HSE06 ΔSCF on r²SCAN+rVV10 geometries run on (101) surface of α-cristobalite SiO2 with a single-silanol density of 4.9 nm⁻², C atom (bonded to H, 2 C and Sc; C-C 1.42 to 1.43 Å, C-Sc 2.43 Å) of intact adsorbed ScCp3, surface coverage 0.61 nm⁻² (remark: not checked against measurements; partly dissociated, with a bond stretched by over 18%) finished: core-level C 1s binding-energy shift (relative to C bonded to H, 2 C and Sc in gaseous ScCp3) = -1.17 eV
PBEsol ΔSCF on r²SCAN+rVV10 geometries run on hydroxylated monoclinic HfO2(-111), with 2.3 terminal OH and 2.3 bridging OH per nm², C atom (bonded to N and 3 C; one of 2 alike) of intact adsorbed SiH2(NHtBu)2, coverage 0.76 per nm² (remark: not checked against measurements) finished: core-level C 1s binding-energy shift (relative to C bonded to N and 3 C in gaseous SiH2(NHtBu)2) = -0.72 eV